Simulation summary

Compound  Symmetry  Functional  Remark  Theoretical band gap [eV]
NdCuSe<sub>2</sub>  P2<sub>1</sub>/c, no. 14  HSE06  4f levels left out  1.61